When an O atom (neighbours Ga at 1.89 Å (which has 4 O), Zn at 1.99 Å (4 O), Zn at 2.00 Å (4 O), Zn at 2.05 Å (4 O); 3.89 Å from the defect) at an O vacancy holding one H (charge +1; as H on metal; the missing O was bonded to 1 Ga and 3 Zn; nearest metals Ga at 1.8 Å, Zn at 2.3 Å, Zn at 2.4 Å, Zn at 2.5 Å and Zn at 3.6 Å) in amorphous Ga-Zn oxide (Ga:Zn = 1:2) is calculated with HSE06 ΔSCF on r²SCAN geometries (remark: not checked against measurements; a learned potential made the glass; without the cell's charged background, about 0.2 eV higher per unit of positive charge), the O 1s core-level shift (CLS) from the mean O binding energy in the pristine film is -0.10 eV.
When an O atom (in C2H7OSn; bonded to H and Sn; accepting an H bond from O, donating an H bond to O) of the adsorbed product of the step O-SnMe3* + H2O → O-SnMe2(OH)* + CH4 (earlier: SnMe4 binds at O-H and loses Me as CH4) on a-InGaZnO4 (6.9 OH/nm²) (coverage 0.86 × 10¹⁴ cm⁻²) is calculated with HSE06 ΔSCF on r²SCAN+rVV10 geometries (remark: not checked against measurements; one small patch, and a learned potential made the glass; the surface is metastable, as it has a lower form; the product may have lower forms), the XPS chemical shift of O 1s vs. O bonded to 2 H in H2O(g) is -3.78 eV.
We ran HSE06 ΔSCF on r²SCAN geometries on an O atom (neighbours Ga at 1.82 Å (which has 4 O), Ga at 1.87 Å (4 O), Ga at 2.00 Å (4 O); 2.47 Å from the defect) at an O vacancy holding one H (charge -1; as H on metal; the missing O was bonded to 1 In, 2 Ga and 1 Zn; nearest metals In at 1.6 Å, Ga at 2.0 Å, Ga at 2.1 Å, Zn at 2.7 Å and Ga at 3.5 Å) in amorphous In-Ga-Zn oxide (In:Ga:Zn = 2:3:1) (remark: not checked against measurements; a learned potential made the glass; it may ionize in a larger cell; metals trap two of the electrons, and in HSE06 such forms are almost never as stable as charge +1; without the cell's charged background, about 0.2 eV higher per unit of positive charge) and found that its O 1s core-level shift (CLS) from the mean O binding energy in the pristine film is 0.33 eV.
We ran r²SCAN ΔSCF on an O atom (of a hydroxyl; neighbours Zn at 2.04 Å (which has 5 O), Zn at 2.04 Å (4 O), Zn at 2.09 Å (4 O); H at 1.002 Å; 1.0 Å from the defect) at interstitial H (charge -1; as a hydroxyl; nearest metals Zn at 2.3 Å, Zn at 2.5 Å, Zn at 2.5 Å, Zn at 2.6 Å and Ga at 2.9 Å) in a-InGaZnO (In:Ga:Zn = 1:1:4) (remark: a learned potential made the glass; it may ionize in a larger cell; metals trap two of the electrons, and in HSE06 such forms are almost never as stable as charge +1; includes a lasting rearrangement of the glass; without the cell's charged background, about 0.2 eV higher per unit of positive charge) and found that its O 1s core-level shift (CLS) from the mean O binding energy in the pristine film is 1.01 eV.
We ran HSE06 ΔSCF on r²SCAN+rVV10 geometries on an O atom (in C4H13N2OZr; bonded to H and Zr) of the adsorbed product of the step O-Zr(NMe2)3* + H2O → O-Zr(NMe2)2(OH)* + HNMe2 (earlier: Zr(NMe2)4 binds at O-H and loses NMe2 as HNMe2) on hydroxylated monoclinic HfO2(-111), with 2.3 terminal OH and 2.3 bridging OH per nm² (coverage 0.76 per nm²) (remark: not checked against measurements; the product may have lower forms) and found that its XPS chemical shift of O 1s vs. O bonded to 2 H in H2O(g) is -3.29 eV.
When an O atom (bonded to Mo, and to Ti of the surface) of intact adsorbed MoOCl4 on pristine C54 TiSi2(001) (coverage 0.64 × 10¹⁴ cm⁻²) is calculated with PBEsol ΔSCF on r²SCAN+rVV10 geometries (remark: not checked against measurements; the thin slab distorts; the surface is metastable, as it has a lower form; partly dissociated, with a bond stretched by over 18%; at best metastable, as a reacted form is lower), the O 1s binding energy shift relative to O bonded to Mo in gas-phase MoOCl4 (work function of the adsorbate-free surface added) is -5.67 eV.
When an O atom (of a hydroxyl; neighbours Ga at 2.00 Å (which has 5 O), Ga at 2.14 Å (5 O), Zn at 2.15 Å (4 O); H at 0.976 Å; 0.98 Å from the defect) at interstitial H (charge -1; as a hydroxyl; nearest metals Ga at 2.5 Å, Zn at 2.6 Å, Ga at 2.7 Å, Zn at 2.7 Å and Zn at 2.9 Å) in gallium zinc oxide (amorphous, 2 Ga per 1 Zn) is calculated with HSE06 ΔSCF on r²SCAN geometries (remark: a learned potential made the glass; metals trap two of the electrons; includes a lasting rearrangement of the glass; without the cell's charged background, about 0.2 eV higher per unit of positive charge), the O 1s core-level shift (CLS) from the mean O binding energy in the pristine film is 0.44 eV.
We ran PBEsol ΔSCF on r²SCAN+rVV10 geometries on an O atom (bonded to H and C, and to Si of the surface; donating an H bond to O) of intact adsorbed hexafluoroacetylacetone (enol) on bare β-Si3N4(0001) (coverage 0.67 per nm²) (remark: not checked against measurements; the surface is metastable, as it has a lower form; at best metastable, as a reacted form is lower) and found that its ΔEB O 1s vs. gas-phase Hhfac O bonded to H and C is -0.40 eV.
When an O atom (bonded to 1 Si at 1.61 Å, 1 Zr at 2.16 Å and 1 Hf at 2.60 Å; 3.0 Å from the defect's centre; 0.3 Å into the amorphous SiO2 from the interface) at an O vacancy with added Cl (charge -1; 0.6 Å into the orthorhombic Hf0.5Zr0.5O2 from the interface) in a stack of orthorhombic Hf0.5Zr0.5O2(100) on amorphous SiO2 is calculated with PBEsol ΔSCF on HSE06 geometries (remark: atoms' shifts narrowly missed their lab check; one small model of the interface; the alloy is an ordered stand-in; includes this model's interface dipole), the ΔBE O 1s vs. the mean reference line in pristine orthorhombic Hf0.5Zr0.5O2 is 0.18 eV, the initial-state contribution to the O 1s core-level shift, referenced to the mean line in defect-free orthorhombic Hf0.5Zr0.5O2 is -0.43 eV and the core-hole screening contribution to the O 1s BE shift, referenced to the average over interior sites of defect-free o-Hf0.5Zr0.5O2 is 0.61 eV.
When an O atom (bonded to 3 La at 2.29 to 2.57 Å; 2.2 Å from the defect's centre; 5.2 Å into the amorphous La2O3 from the interface) at an O vacancy (charge +2; 3.5 Å into the amorphous La2O3 from the interface) in a stack of a-La2O3-coated a-HfO2 is calculated with HSE06 ΔSCF (remark: atoms' shifts narrowly missed their lab check; one small model of the interface; includes a wider rearrangement of the stack), the O 1s binding energy shift relative to the average inside the defect-free amorphous La2O3 is -0.10 eV.
We ran PBEsol ΔSCF on r²SCAN geometries on a hydrogen–phosphorus defect pair (H_i–P_Si) in hafnon (HfSiO4) (charge -2, atom: O with 1 P at 1.60 Å and 2 Hf at 2.16 to 2.34 Å, 1.6 Å from the defect) (remark: such values missed their lab check) and found that its O 1s core-level shift relative to the perfect crystal is -0.31 eV.
When an O atom (neighbours Ga at 1.83 Å (which has 4 O), Zn at 2.02 Å (4 O), In at 2.09 Å (5 O); 2.58 Å from the defect) at an O vacancy (charge +2; the missing O was bonded to 2 In, 1 Ga and 1 Zn; nearest metals Zn at 2.2 Å, Ga at 2.3 Å, In at 2.5 Å, In at 2.5 Å and Ga at 3.2 Å) in a-InGaZnO (In:Ga:Zn = 4:1:1) is calculated with HSE06 ΔSCF on r²SCAN geometries (remark: not checked against measurements; a learned potential made the glass; includes a lasting rearrangement of the glass; without the cell's charged background, about 0.2 eV higher per unit of positive charge), the O 1s core-level shift (CLS) from the mean O binding energy in the pristine film is 0.41 eV.
When an O atom (neighbours Ga at 1.88 Å (which has 4 O), In at 2.13 Å (6 O), In at 2.26 Å (6 O)) in a-InGaZnO (In:Ga:Zn = 3:2:1) (undefected host, quenched structure no. 5) is calculated with LAK ΔSCF on r²SCAN geometries (remark: not checked against measurements; a learned potential made the glass), the O 1s core-level shift (CLS) from the mean O binding energy in the pristine film is -0.12 eV.
We ran HSE06 ΔSCF on an O atom (bonded to 1 H at 1.02 Å and 1 N at 1.36 Å with an angle of 106°; bonded to the added H and N; 3.6 Å into the amorphous InGaZnO4 from the interface) at N on O's site with added H (charge +5; spin moment 1 μB; 3.7 Å into the amorphous InGaZnO4 from the interface) in a stack of a-Al2O3-coated a-InGaZnO4 (remark: atoms' shifts narrowly missed their lab check; one small model of the interface; the mean of any spin-split line; includes a wider rearrangement of the stack; an unsure alignment; atoms move off their sites) and found that its O 1s binding energy shift relative to the average inside the defect-free amorphous InGaZnO4 is 3.40 eV.
When an O atom (of a hydroxyl; neighbours Ga at 1.91 Å (which has 6 O), Ga at 2.13 Å (4 O), Ga at 2.18 Å (5 O); H at 0.978 Å; 0.98 Å from the defect) at interstitial H (charge -1; as a hydroxyl; nearest metals Ga at 2.2 Å, Ga at 2.3 Å, Ga at 2.3 Å, Ga at 2.6 Å and Ga at 2.7 Å) in indium gallium oxide (amorphous, 1 In per 5 Ga) is calculated with LAK ΔSCF on r²SCAN geometries (remark: a learned potential made the glass; metals trap two of the electrons, and in HSE06 such forms are almost never as stable as charge +1; includes a lasting rearrangement of the glass; without the cell's charged background, about 0.2 eV higher per unit of positive charge), the O 1s core-level shift (CLS) from the mean O binding energy in the pristine film is 0.40 eV.
We ran PBEsol ΔSCF on r²SCAN+rVV10 geometries on an O atom (bonded to C; O-C 1.14 Å) of intact adsorbed Mo(CO)6 on clean hexagonal La2O3(0001) (coverage 0.83 × 10¹⁴ cm⁻²) (remark: its lab check passed, but had no case like this; the substrate's O line converged slowly; a bond of the surface opens; a little less sure, as it converged slowly) and found that its oxygen 1s core-electron binding energy shift (ΔCEBE) from the same level in the substrate is 4.57 eV.
When an O atom (neighbours Ga at 1.82 Å (which has 4 O), Zn at 1.91 Å (4 O), Zn at 2.04 Å (4 O)) in amorphous Ga-Zn oxide (Ga:Zn = 1:1) (defect-free, quenched sample 7) is calculated with LAK ΔSCF on r²SCAN geometries (remark: not checked against measurements; a learned potential made the glass), the O 1s core-level shift (CLS) from the mean O binding energy in the pristine film is -0.46 eV.
We ran HSE06 ΔSCF on an O atom (bonded to 3 Al at 1.72 to 1.88 Å and 1 Zn at 2.08 Å; 2.4 Å from the defect's centre; 2.0 Å into the amorphous Al2O3 from the interface) at an O vacancy (charge +2; 0.1 Å into the amorphous Al2O3 from the interface) in a stack of a-Al2O3-coated a-InGaZn4O7 (remark: atoms' shifts narrowly missed their lab check; one small model of the interface; includes a wider rearrangement of the stack) and found that its O 1s binding energy shift with respect to the same atom without the defect is 0.39 eV.
We ran HSE06 ΔSCF on r²SCAN+rVV10 geometries on an O atom (in MoO2; bonded to Mo, and to Ge of the surface) of the adsorbed product of the step MoO2Cl* → MoO2* + Cl* (earlier: MoO2Cl2 dissociates at its bond to Cl) on pristine p(2×2)-reconstructed Ge(100) with buckled dimers (coverage 0.78 × 10¹⁴ cm⁻²) (remark: not checked against measurements; the product may have lower forms) and found that its O 1s core-level shift (CLS) from the line of O bound to Mo in gas-phase MoO2Cl2 is -3.82 eV.
We ran HSE06 ΔSCF on an O atom (bonded to 2 Si at 1.63 to 1.72 Å with an angle of 135°; 2.9 Å from the defect's centre; 0.5 Å into the Si from the interface) at a Si vacancy (charge -2; 2.1 Å into the Si from the interface) in a stack of Si(001)–SiO2 interface subjected to a biaxial compression of 1.5% (remark: atoms' shifts narrowly missed their lab check; one small model of the interface) and found that its O 1s binding energy shift with respect to the same atom without the defect is -1.47 eV.
When a silicon–scandium defect pair (Si_Hf–Sc_Hf) in ZrHfO4 (Pc, no. 7) (polar orthorhombic phase, Hf and Zr in alternate (001) planes, charge -1, atom: O with 2 Zr at 2.05 to 2.15 Å, 1 Sc at 2.06 Å and 1 Si at 2.66 Å, 2.1 Å from the defect) is calculated with r²SCAN ΔSCF (remark: such values missed their lab check), the O 1s core-level shift relative to the same site in the perfect crystal is -0.93 eV, the O 1s core-level binding energy shift relative to the average over O sites in the perfect crystal is -0.72 eV, the initial-state O 1s binding-energy shift with respect to the corresponding site in the pristine crystal is -0.79 eV and the core-hole screening component of the oxygen 1s XPS chemical shift vs. the same crystallographic site in the defect-free crystal is -0.14 eV.
We ran LAK ΔSCF on r²SCAN geometries on the O atom (of those within 4 Å) whose 1s level changes most at interstitial H (charge -1) in a-InGaZnO (In:Ga:Zn = 3:1:2) (remark: not checked against measurements; a learned potential made the glass; without the cell's charged background, about 0.2 eV higher per unit of positive charge; some sites aren't minima in HSE06; some sites include a lasting rearrangement of the glass; most sites probably have a lower form) and found that its avg. ΔBE(O 1s) (28 sites, vs. mean O BE of the defect-free film) is -0.23 eV, its O 1s core-level binding energy shift relative to the O average in the defect-free film (minimum over 28 sites) is -0.85 eV and its O 1s BE shift vs. the defect-free film's O mean (highest of 28 sites) is 0.33 eV.
When an O atom (bonded to 2 C) of gaseous dimethyl ether (Me2O) (isolated molecule) is calculated with all-electron r²SCAN ΔSCF on r²SCAN+rVV10 geometries, the XPS chemical shift of O 1s vs. O bonded to 2 H in H2O(g) is -1.26 eV.
When a hydroxyl's O at interstitial H (charge +1) in a-InGaZnO (In:Ga:Zn = 1:2:1) is calculated with r²SCAN ΔSCF (remark: a learned potential made the glass; without the cell's charged background, about 0.2 eV higher per unit of positive charge; some sites include a lasting rearrangement of the glass), the O 1s core-level binding energy shift relative to the O average in the defect-free film, averaged over the 5 sites bonded to 1 In and 1 Ga is 1.41 eV and the mean O 1s core-level binding-energy shift over the 3 sites bonded to 1 In, 1 Ga and 1 Zn (relative to the O mean in the defect-free film) is 1.69 eV.